First-principles data

crystal & symmetry & functional & result \\
\hline
monoclinic MnCe2K2Se6 & No. 12 & r2SCAN+rVV10 shifted to the HSE06 gap & refractive index n along [010] at λ = 589 nm 2.02; principal refractive index at 589 nm (axis inclined 29° to c) 2.38; n(589 nm) at 12° from the a axis 2.54 \\
rhombohedral YBaTe2 & No. 166 & r2SCAN+rVV10 & formation energy per atom -1.8 eV atom⁻¹ \\